When a Rh substitutional on Hf in monoclinic hafnium(IV) oxide [P21/c, No. 14] (charge +2, spin 3/2, about C1 symmetry, nucleus: O with 1 Rh at 1.90 Å and 2 Hf at 2.13 Å, 1.9 Å from the atom with the most spin) is calculated with DFT-HSE06 (remark: a lower, rearranged state exists), the ¹⁷O A_iso is -4.40 MHz, the ¹⁷O anisotropic HFCC A_aniso (A∥ = A_iso + 2A_aniso) is -7.82 MHz, the ¹⁷O quadrupole coupling constant is -6.40 MHz, the electric field gradient asymmetry parameter is 0.11, the Voronoi atomic spin population ρ is 0.116 electrons and the N_s↑ − N_s↓ in the atom's PAW sphere is 0.002 electrons.
When a Ti substitutional on Zr in baddeleyite (zirconium(IV) oxide) (charge -1, spin 1/2, about C1 symmetry, nucleus: O with 3 Zr at 2.13 to 2.25 Å and 1 Ti at 2.20 Å, 2.2 Å from the atom with the most spin) is calculated with DD-PBE0 on HSE06 geometries, the ¹⁷O A_iso is 2.19 MHz, the ¹⁷O anisotropic HFCC A_aniso (A∥ = A_iso + 2A_aniso) is -1.43 MHz, the ¹⁷O quadrupole coupling constant is -0.58 MHz and the Voronoi atomic spin population ρ is 0.010 electrons.
We ran DD-PBE0 on HSE06 geometries on a defect pair of a H interstitial and a H interstitial in θ-aluminum(III) oxide (charge +1, spin 1/2, about C1 symmetry, nucleus: O with 3 Al at 1.74 to 1.83 Å, 2.46 Å from the atom with the most spin) (remark: this charge is never the stable one) and found that its ¹⁷O A_iso is -31.6 MHz, its ¹⁷O anisotropic HFCC A_aniso (A∥ = A_iso + 2A_aniso) is -7.05 MHz, its ¹⁷O quadrupole coupling constant is 3.55 MHz and its Voronoi atomic spin population ρ is 0.040 electrons.